DFT results

| Formula | Symmetry | Method | Result |
|---|---|---|---|
| Rb4SrBr6 | R-3c | r2SCAN+rVV10 | electrons per atom (filled shells, Rb 4p) 6.0; band centre from the valence band top (filled shells, Rb 4p) -8.97 eV; electrons per atom (filled shells, Br 4p) 5.8; band centre from the valence band top (filled shells, Br 4p) -0.70 eV |
| Pa8TiS17 | C2/m | r²SCAN | electrons per atom (filled shells, Pa 6d) 2.4; electrons per atom (filled shells, Pa 5f) 1.8; band centre from the Fermi level (filled shells, Pa 5f) -1.53 eV; electrons per atom (filled shells, Ti 3d) 2.7; band centre from the Fermi level (filled shells, Ti 3d) -3.02 eV; electrons per atom (filled shells, S 3p) 4.4 |
| Rb2NaScSb2 | Ibam | r2SCAN+rVV10 | electrons per atom (filled shells, Rb 4p) 6.0; band centre from the valence band top (filled shells, Rb 4p) -11.96 eV; electrons per atom (filled shells, Sc 3d) 1.7; band centre from the valence band top (filled shells, Sc 3d) -1.15 eV; electrons per atom (filled shells, Sb 5s) 1.7; band centre from the valence band top (filled shells, Sb 5s) -8.09 eV |
| HfZrSbP | P-3m1 | r²SCAN | electrons per atom (filled shells, Sb 5p) 3.6; band centre from the Fermi level (filled shells, Sb 5p) -3.02 eV; electrons per atom (filled shells, P 3p) 3.7; band centre from the Fermi level (filled shells, P 3p) -4.29 eV |
| InAlN2 | Pna21 | r²SCAN | electrons per atom (filled shells, In 5s) 0.7; band centre from the valence band top (filled shells, In 5s) -5.22 eV; electrons per atom (filled shells, In 5p) 1.0; band centre from the valence band top (filled shells, In 5p) -2.61 eV; electrons per atom (filled shells, Al 3p) 0.9; band centre from the valence band top (filled shells, Al 3p) -3.24 eV |
| C3H12N12O3 | P-1 | r2SCAN+rVV10 | electrons per atom (filled shells, N 2p) 3.3; band centre from the valence band top (filled shells, N 2p) -4.54 eV |
| C4H12ORe | C2/c | r2SCAN+rVV10 | electrons per atom (filled shells, Re 5d) 4.7; band centre from the valence band top (filled shells, Re 5d) -3.20 eV; electrons per atom (filled shells, H 1s) 0.7; band centre from the valence band top (filled shells, H 1s) -5.68 eV; electrons per atom (filled shells, C 2p) 3.6; band centre from the valence band top (filled shells, C 2p) -3.58 eV |
| PuSe2Br2 | P-1 | r2SCAN+rVV10 | electrons per atom (filled shells, Pu 6d) 2.3; electrons per atom (filled shells, Pu 5f) 5.1; band centre from the valence band top (filled shells, Pu 5f) -1.32 eV; electrons per atom (filled shells, Se 4p) 4.1; band centre from the valence band top (filled shells, Se 4p) -2.35 eV; electrons per atom (filled shells, Br 4p) 5.2 |
| C16H24CdN8O8 | P-1 | r2SCAN+rVV10 | electrons per atom (filled shells, Cd 4d) 10; band centre from the valence band top (filled shells, Cd 4d) -6.83 eV; electrons per atom (filled shells, C 2p) 2.6; band centre from the valence band top (filled shells, C 2p) -5.60 eV; electrons per atom (filled shells, O 2p) 4.9; band centre from the valence band top (filled shells, O 2p) -4.21 eV |
| Sr2Pd5In4 | Fmmm | r²SCAN | electrons per atom (filled shells, Pd 4d) 9.4; band centre from the Fermi level (filled shells, Pd 4d) -3.01 eV; electrons per atom (filled shells, In 5s) 1.3; band centre from the Fermi level (filled shells, In 5s) -5.90 eV; electrons per atom (filled shells, In 5p) 2.2; band centre from the Fermi level (filled shells, In 5p) -2.72 eV |
| Y6C2NS3 | C2/m | r²SCAN | electrons per atom (filled shells, S 3p) 4.7; band centre from the Fermi level (filled shells, S 3p) -4.68 eV |
| NdRu2Ge2 | I4/mmm | r²SCAN | electrons per atom (filled shells, Ge 4p) 2.7; band centre from the Fermi level (filled shells, Ge 4p) -3.39 eV |